First-principles data

Task: estimate the harmonic transition-state theory on rev-vdW-DF2 result for the reaction C2H2* → 2 CH* on Ir(211) (remark: this method missed its lab check on barriers).
Answer: log10 k_f(200 °C) in s⁻¹ 1.9, log10 k_f(300 °C) in s⁻¹ 3.9, log10 k_f(400 °C) in s⁻¹ 5.3, log₁₀(k_−1/s⁻¹), reverse step, per site with θ = 1 for each reacting adsorbate, T = 300 °C 1.6 and log10 of the probability of reaction per surface impingement from the gas at 300 °C 0.0

Q: What does harmonic transition-state theory on r2SCAN+rVV10//rev-vdW-DF2 give for the Mo(CH2CHCHCH2)2(CH2CHCCH2)* fragmentation step giving Mo(CH2CHCHCH2)2* + CH2CHCCH2* on an Mo(110) slab (remark: the same calculation in rev-vdW-DF2 missed its lab check on barriers; only an estimate, as no saddle converged; further bonds break past the saddle)?
A: The log10 k_f(200 °C) in s⁻¹ is 8.3, the log10 k_f(300 °C) in s⁻¹ is 9.0, the log10 k_f(400 °C) in s⁻¹ is 9.5 and the log₁₀(k_−1/s⁻¹), reverse step, per site with θ = 1 for each reacting adsorbate, T = 300 °C is 1.4.

Task: estimate the harmonic transition-state theory on rev-vdW-DF2 result for the reaction Si2H6* → 2 SiH3* on Si-terminated ZrSi2(021) (axes c < a < b) (remark: this method missed its lab check on barriers; a pose with a barely broken bond is lower; DFT didn't follow the whole path).
Answer: log10 k_f(200 °C) in s⁻¹ 11.3, log10 k_f(300 °C) in s⁻¹ 11.5 and log10 k_f(400 °C) in s⁻¹ 11.7

Task: estimate the harmonic transition-state theory on rev-vdW-DF2 result for the loss of one I atom from adsorbed SiFI to the Ni/Si-terminated NiSi(111) surface, leaving SiF* and I* (remark: this method missed its lab check on barriers; the surface itself rearranges; an adsorbate has partly split; the saddle has no imaginary mode on a rigid slab; the saddle is mainly another motion than the bond's breaking).
Answer: log10 k_f(200 °C) in s⁻¹ 11.1, log10 k_f(300 °C) in s⁻¹ 11.3 and log10 k_f(400 °C) in s⁻¹ 11.4

Q: What does harmonic transition-state theory on optB88-vdW//rev-vdW-DF2 give for the elementary step Ti(cyclo-CCHCHCHCH)Cl3* → TiCl3* + cyclo-CCHCHCHCH* on TiN(100) (N/Ti-terminated) (remark: the same calculation in rev-vdW-DF2 missed its lab check on barriers; close to its periodic image, so may depend on the cell's size)?
A: The log10 k_f(200 °C) in s⁻¹ is -9.6, the log10 k_f(300 °C) in s⁻¹ is -5.6, the log10 k_f(400 °C) in s⁻¹ is -2.8 and the log₁₀(k_−1/s⁻¹), reverse step, per site with θ = 1 for each reacting adsorbate, T = 300 °C is 7.4.

Task: estimate the harmonic transition-state theory on RPBE//rev-vdW-DF2 result for Pt(CH3)3* → Pt(CH3)2* + CH3* on Si-terminated PtSi(011) (b < a < c) (remark: no saddle was found on the path).
Answer: log10 k_f(200 °C) in s⁻¹ 13.0, log10 k_f(300 °C) in s⁻¹ 13.1 and log10 k_f(400 °C) in s⁻¹ 13.1

Q: What does harmonic transition-state theory on r2SCAN+rVV10//rev-vdW-DF2 give for Al(Me-amd)Cl2* → AlCl2* + Me-amd* on Al/Ni-terminated NiAl(110) (Me-amd: N,N'-dimethylacetamidinate) (remark: the same calculation in rev-vdW-DF2 missed its lab check on barriers)?
A: The log10 k_f(200 °C) in s⁻¹ is 9.2, the log10 k_f(300 °C) in s⁻¹ is 9.6, the log10 k_f(400 °C) in s⁻¹ is 10.0, the log₁₀(k_−1/s⁻¹), reverse step, per site with θ = 1 for each reacting adsorbate, T = 300 °C is 12.0 and the log10 of the probability of reaction per surface impingement from the gas at 300 °C is 0.0.

Q: What does harmonic transition-state theory on RPBE//rev-vdW-DF2 give for SiBrI(ads) → SiBr(ads) + I(ads) on Si-terminated Mo3Si(110)?
A: The log10 k_f(200 °C) in s⁻¹ is 11.1, the log10 k_f(300 °C) in s⁻¹ is 11.4, the log10 k_f(400 °C) in s⁻¹ is 11.6 and the log₁₀(k_−1/s⁻¹), reverse step, per site with θ = 1 for each reacting adsorbate, T = 300 °C is 9.5.

Task: estimate the harmonic transition-state theory on optB88-vdW//rev-vdW-DF2 result for the reaction AlH(Me-amd)* → AlH* + Me-amd* on Ru(0001) (Me-amd: N,N'-dimethylacetamidinate) (remark: the same calculation in rev-vdW-DF2 missed its lab check on barriers).
Answer: log10 k_f(200 °C) in s⁻¹ 3.8, log10 k_f(300 °C) in s⁻¹ 4.9, log10 k_f(400 °C) in s⁻¹ 5.7 and log₁₀(k_−1/s⁻¹), reverse step, per site with θ = 1 for each reacting adsorbate, T = 300 °C 10.0

Task: estimate the harmonic transition-state theory on optB88-vdW//rev-vdW-DF2 result for the reaction TiF4* + SiCl3* → TiF3* + SiCl3F* on Si-terminated C54-TiSi2(111) (remark: the same calculation in rev-vdW-DF2 missed its lab check on barriers; a lower path, on which other bonds change too, may exist; further bonds break past the saddle).
Answer: log₁₀(k_1/s⁻¹), forward step, per site with θ = 1 for each adsorbed reactant, T = 200 °C -3.0, log₁₀(k_1/s⁻¹), forward step, per site with θ = 1 for each adsorbed reactant, T = 300 °C -0.7, log₁₀(k_1/s⁻¹), forward step, per site with θ = 1 for each adsorbed reactant, T = 400 °C 0.9 and log₁₀(k_−1/s⁻¹), reverse step, per site with θ = 1 for each reacting adsorbate, T = 300 °C 1.1

Task: estimate the harmonic transition-state theory on optB88-vdW//rev-vdW-DF2 result for the reaction Al(Cp)* → Al* + (Cp)* on Al/Rh-terminated RhAl(110) (remark: the same calculation in rev-vdW-DF2 missed its lab check on barriers; DFT didn't follow the whole path).
Answer: log10 k_f(200 °C) in s⁻¹ 1.6, log10 k_f(300 °C) in s⁻¹ 3.4, log10 k_f(400 °C) in s⁻¹ 4.7, log₁₀(k_−1/s⁻¹), reverse step, per site with θ = 1 for each reacting adsorbate, T = 300 °C 10.3 and log10 of the probability of reaction per surface impingement from the gas at 300 °C 0.0

Task: estimate the harmonic transition-state theory on RPBE//rev-vdW-DF2 result for the reaction Ni(cyclo[CCHCHCHCH])* → Ni* + cyclo[CCHCHCHCH]* on Ni-terminated δ-Ni2Si(100) (axes b < a < c) (remark: the saddle has no imaginary mode on a rigid slab).
Answer: log10 k_f(200 °C) in s⁻¹ 5.5, log10 k_f(300 °C) in s⁻¹ 6.7, log10 k_f(400 °C) in s⁻¹ 7.6 and log₁₀(k_−1/s⁻¹), reverse step, per site with θ = 1 for each reacting adsorbate, T = 300 °C 9.4

Task: estimate the harmonic transition-state theory on r2SCAN+rVV10//rev-vdW-DF2 result for the reaction Ti(N(CH3)2)Cl2* → Ti(N(CH3)2)Cl* + Cl* on Al-terminated Al3Ti(110) (remark: the same calculation in rev-vdW-DF2 missed its lab check on barriers; may include the slab's own magnetism).
Answer: log10 k_f(200 °C) in s⁻¹ 9.4, log10 k_f(300 °C) in s⁻¹ 9.9 and log10 k_f(400 °C) in s⁻¹ 10.3

Task: estimate the harmonic transition-state theory on optB88-vdW//rev-vdW-DF2 result for the formation of MoH* and H* from MoH2* on the Mo/N-terminated β-Mo2N(001) slab (remark: the same calculation in rev-vdW-DF2 missed its lab check on barriers).
Answer: log10 k_f(200 °C) in s⁻¹ 6.2, log10 k_f(300 °C) in s⁻¹ 7.5, log10 k_f(400 °C) in s⁻¹ 8.5 and log₁₀(k_−1/s⁻¹), reverse step, per site with θ = 1 for each reacting adsorbate, T = 300 °C 11.6

Task: estimate the harmonic transition-state theory on rev-vdW-DF2 result for W(CO)6(ads) → W(CO)5(ads) + CO(ads) on Si-terminated t-WSi2(112) (remark: this method missed its lab check on barriers; the barrier may be far too high, as the path may not begin at the reactant's lowest pose).
Answer: log10 k_f(200 °C) in s⁻¹ 8.9, log10 k_f(300 °C) in s⁻¹ 9.4, log10 k_f(400 °C) in s⁻¹ 9.8, log₁₀(k_−1/s⁻¹), reverse step, per site with θ = 1 for each reacting adsorbate, T = 300 °C 6.2 and log10 of the probability of reaction per surface impingement from the gas at 300 °C -2.7

Task: estimate the harmonic transition-state theory on optB88-vdW//rev-vdW-DF2 result for the reaction SiHN(C(CH3)(NCH3))(CH3)* → Me-amd* + SiH* on Co/Si-terminated CoSi(100) (Me-amd: N,N'-dimethylacetamidinate) (remark: the same calculation in rev-vdW-DF2 missed its lab check on barriers).
Answer: log10 k_f(200 °C) in s⁻¹ 12.3, log10 k_f(300 °C) in s⁻¹ 12.4, log10 k_f(400 °C) in s⁻¹ 12.5 and log₁₀(k_−1/s⁻¹), reverse step, per site with θ = 1 for each reacting adsorbate, T = 300 °C 9.0

Q: What does harmonic transition-state theory on rev-vdW-DF2 give for C2H5* → CH3* + CH2* on Si-terminated NiSi2(111) (remark: this method missed its lab check on barriers)?
A: The log10 k_f(200 °C) in s⁻¹ is -14.0, the log10 k_f(300 °C) in s⁻¹ is -9.3, the log10 k_f(400 °C) in s⁻¹ is -5.9 and the log₁₀(k_−1/s⁻¹), reverse step, per site with θ = 1 for each reacting adsorbate, T = 300 °C is -5.9.

Task: estimate the harmonic transition-state theory on optB88-vdW//rev-vdW-DF2 result for the decomposition of surface-bound HCOOH to surface-bound COOH and H on Rh(111) with 3.0 coadsorbed CH2CHCH2 per nm² (slab area 1.01 × 10⁻¹⁴ cm² per cell) (remark: the same calculation in rev-vdW-DF2 missed its lab check on clean surfaces' barriers).
Answer: log10 k_f(200 °C) in s⁻¹ 10.0, log10 k_f(300 °C) in s⁻¹ 10.6, log10 k_f(400 °C) in s⁻¹ 11.0 and log₁₀(k_−1/s⁻¹), reverse step, per site with θ = 1 for each reacting adsorbate, T = 300 °C 4.1

Q: What does harmonic transition-state theory on optB88-vdW//rev-vdW-DF2 give for the surface step CH2CHO* + O* → CHCHO* + OH* on the (110) face of tungsten (remark: the same calculation in rev-vdW-DF2 missed its lab check on barriers)?
A: The log₁₀(k_1/s⁻¹), forward step, per site with θ = 1 for each adsorbed reactant, T = 200 °C is -0.7, the log₁₀(k_1/s⁻¹), forward step, per site with θ = 1 for each adsorbed reactant, T = 300 °C is 1.6, the log₁₀(k_1/s⁻¹), forward step, per site with θ = 1 for each adsorbed reactant, T = 400 °C is 3.3 and the log₁₀(k_−1/s⁻¹), reverse step, per site with θ = 1 for each reacting adsorbate, T = 300 °C is 8.3.

Q: What does harmonic transition-state theory on rev-vdW-DF2 give for breakdown of CCCC already adsorbed on Al-terminated RuAl(100) into CCC* and adsorbed C (remark: this method missed its lab check on barriers)?
A: The log10 k_f(200 °C) in s⁻¹ is -8.0, the log10 k_f(300 °C) in s⁻¹ is -4.3, the log10 k_f(400 °C) in s⁻¹ is -1.7 and the log₁₀(k_−1/s⁻¹), reverse step, per site with θ = 1 for each reacting adsorbate, T = 300 °C is 5.4.

Q: What does harmonic transition-state theory on RPBE//rev-vdW-DF2 give for the reaction Al(CH3CH(CH2)CH3)I* → Al(CH3CH(CH2)CH3)* + I* on Al-terminated θ-CuAl2(001)?
A: The log10 k_f(200 °C) in s⁻¹ is 10.2, the log10 k_f(300 °C) in s⁻¹ is 10.7, the log10 k_f(400 °C) in s⁻¹ is 11.0 and the log₁₀(k_−1/s⁻¹), reverse step, per site with θ = 1 for each reacting adsorbate, T = 300 °C is 11.6.

Task: estimate the harmonic transition-state theory on rev-vdW-DF2 result for the surface reaction MoCl5* + Si* → MoCl4* + SiCl* on the Si-terminated (112) surface of tetragonal MoSi2 (remark: this method missed its lab check on barriers; the surface itself rearranges; a lower path, on which other bonds change too, may exist; further bonds break past the saddle).
Answer: log₁₀(k_1/s⁻¹), forward step, per site with θ = 1 for each adsorbed reactant, T = 200 °C 4.4, log₁₀(k_1/s⁻¹), forward step, per site with θ = 1 for each adsorbed reactant, T = 300 °C 5.9, log₁₀(k_1/s⁻¹), forward step, per site with θ = 1 for each adsorbed reactant, T = 400 °C 7.0 and log₁₀(k_−1/s⁻¹), reverse step, per site with θ = 1 for each reacting adsorbate, T = 300 °C 5.7

Task: estimate the harmonic transition-state theory on rev-vdW-DF2 result for the surface reaction SiH3OC(CH3)(CHC(CH3)(O))(ads) → acac(ads) + SiH3(ads) on CoSi2(111) with Si termination (acac: acetylacetonate) (remark: this method missed its lab check on barriers; a lower, chelated state may have been missed).
Answer: log10 k_f(200 °C) in s⁻¹ 6.7, log10 k_f(300 °C) in s⁻¹ 7.9 and log10 k_f(400 °C) in s⁻¹ 8.8

Task: estimate the harmonic transition-state theory on RPBE//rev-vdW-DF2 result for Ti(C2H5)(CH3)Cl2 dissociation into Ti(CH3)Cl2 and C2H5 on the Al-terminated (110) surface of γ-TiAl (remark: may include the slab's own magnetism).
Answer: log10 k_f(200 °C) in s⁻¹ 7.8, log10 k_f(300 °C) in s⁻¹ 8.8, log10 k_f(400 °C) in s⁻¹ 9.6 and log₁₀(k_−1/s⁻¹), reverse step, per site with θ = 1 for each reacting adsorbate, T = 300 °C 7.5

Q: What does harmonic transition-state theory on r2SCAN+rVV10//rev-vdW-DF2 give for the Al(CH3)2Cl* fragmentation step giving Al(CH3)Cl* + CH3* on an Cu(111) slab (remark: the same calculation in rev-vdW-DF2 missed its lab check on barriers)?
A: The log10 k_f(200 °C) in s⁻¹ is 8.2, the log10 k_f(300 °C) in s⁻¹ is 9.0, the log10 k_f(400 °C) in s⁻¹ is 9.6, the log₁₀(k_−1/s⁻¹), reverse step, per site with θ = 1 for each reacting adsorbate, T = 300 °C is 10.3 and the log10 of the probability of reaction per surface impingement from the gas at 300 °C is 0.0.

Q: What does harmonic transition-state theory on RPBE//rev-vdW-DF2 give for the surface reaction CH2NH2_ads → CH2_ads + NH2_ads at the Al/Ir-terminated (110) surface of IrAl?
A: The log10 k_f(200 °C) in s⁻¹ is 1.3, the log10 k_f(300 °C) in s⁻¹ is 3.4, the log10 k_f(400 °C) in s⁻¹ is 4.8 and the log₁₀(k_−1/s⁻¹), reverse step, per site with θ = 1 for each reacting adsorbate, T = 300 °C is 4.7.

Task: estimate the harmonic transition-state theory on r2SCAN+rVV10//rev-vdW-DF2 result for the CH2CHC* → CHCHC* + H* step on ruthenium/silicon-terminated CsCl-type RuSi(110) (remark: the same calculation in rev-vdW-DF2 missed its lab check on barriers).
Answer: log10 k_f(200 °C) in s⁻¹ -1.3, log10 k_f(300 °C) in s⁻¹ 1.2, log10 k_f(400 °C) in s⁻¹ 3.0 and log₁₀(k_−1/s⁻¹), reverse step, per site with θ = 1 for each reacting adsorbate, T = 300 °C 3.3

Q: What does harmonic transition-state theory on optB88-vdW//rev-vdW-DF2 give for the reaction SiHI3* → SiI3* + H* on Si-terminated TaSi2(10-12) (remark: the same calculation in rev-vdW-DF2 missed its lab check on barriers)?
A: The log10 k_f(200 °C) in s⁻¹ is 10.9, the log10 k_f(300 °C) in s⁻¹ is 11.3, the log10 k_f(400 °C) in s⁻¹ is 11.5, the log₁₀(k_−1/s⁻¹), reverse step, per site with θ = 1 for each reacting adsorbate, T = 300 °C is 1.8 and the log10 of the probability of reaction per surface impingement from the gas at 300 °C is -0.1.